r²SCAN run on wurtzite indium nitride (P6₃mc), Moᵢ finished: d_min(Mo–N), q = +5 = 1.95 angstrom
LDA run on polar orthorhombic (Pca21) HfO2 with Ti on 18.8% of the cation sites, stress-free, one quasi-random Hf26Ti6O64 cell finished: average clamped static dielectric constant = 26.2, static k value along the long a-axis at fixed strain = 23.7, κ along b (static, fixed strain) = 29.7, static dielectric tensor component ε_33 at fixed strain, with 3 along the polar axis c = 25.3
r²SCAN run on β-Ga₂O₃ (C2/m) containing W_Ga defects at 6.3×10²⁰ cm⁻³ (1.67% of all Ga sites), periodic neutral impurity centers of C_1h symmetry, 6 O in the first coordination shell, pristine r2SCAN lattice vectors, non-SOC calculation (remark: not checked against measurements; dopant states pin the Fermi level, so the carrier count is an estimate) finished: computed mean energy of the majority-spin W d level in the gap (above the valence band edge) = 2.82 eV, computed bottom of the majority-spin W d level in the gap (above the valence band edge) = 2.80 eV, computed top of the majority-spin W d level in the gap (above the valence band edge) = 2.82 eV, filling of the majority-spin W d level in the gap = 100 %, share on W of the majority-spin W d level in the gap = 79 %
RPBE ΔSCF on r2SCAN+rVV10 geometries run on (111) surface of iridium with 25% of its fcc hollows occupied by oxygen in a 2×2 superstructure, surface Ir atom (bonded to 9 Ir, and to P of the adsorbate; 1.2 Å below the adsorbate-free surface's top heavy atom) beside reacted PH3 (split into HP (on Ir and O), OH (with O from the slab, with no bond to the surface) and H (on Ir)), coverage 0.98 × 10¹⁴ cm⁻² (remark: its lab check passed, but had no case like this; other products may be lower) finished: Ir 4f7/2 BE (vs. E_F, one-point calibration to experiment) = 60.53 eV, Ir 4f7/2 relative binding energy (substrate line set to zero) = -0.28 eV
rev-vdW-DF2//r2SCAN+rVV10 run on initially bare CoSi2(111), ending in a Si-Co-Si trilayer, after adsorbing 16.4 F per nm², removal of one surface atom as SiF4(g), 1.10 nm² surface cell (remark: not checked against measurements; a rebuilt layer, which a real surface needn't reach; an upper bound; r2SCAN+rVV10's magnetism here may be an artefact) finished: E_removal (easiest site found, any ligands from the surface) = 0.65 eV
ωB97M-V//ωB97X-D3(BJ) run on an intermediate of the gas-phase ligand exchange AlCl3 + Al(CH3)3 → Al(CH3)Cl2 + Al(CH3)2Cl, singlet, with both the old and the new bonds (remark: not checked against measurements) finished: enthalpy change from the free reactants at 298 K = -124.2 kJ mol⁻¹
HSE06 on r2SCAN geometries run on InGaZnO₄ in a low-density amorphous state at 5.24 g/cm³, In atom (bonded to 4 O; to 5 O without the defect; 2.45 Å from the defect) at an O vacancy (charge 0; the missing O was bonded to 2 In and 1 Ga; nearest metals In at 2.4 Å, In at 2.5 Å, Ga at 3.1 Å, Ga at 3.4 Å and In at 3.5 Å) (remark: such values missed their lab check, which had only other elements; a learned potential made the glass) finished: quadrupole coupling constant C_Q of ¹¹⁵In = 354 MHz
r2SCAN+rVV10 run on low-cristobalite SiO₂(101) with 4.9 single silanol groups per square nanometre, reaction O-MoCl4* + H2O + H2O → O-MoCl3(OH)* + HCl + H2O (co-reactant's ligand exchange; following O-H* + MoCl5 → O-MoCl4* + HCl; the grafted Mo is bonded to one O of the surface), 1.63 nm² surface cell (remark: this method missed its lab check on barriers; the saddle may be that of another motion) finished: E_a from an intermediate = 0.89 eV, energy of the transition state above the separated reactants = -0.81 eV, activation energy of the reverse reaction starting from an intermediate = 0.47 eV, overall reaction barrier, maximum energy rise from any state to a subsequent state, including product desorption = 1.79 eV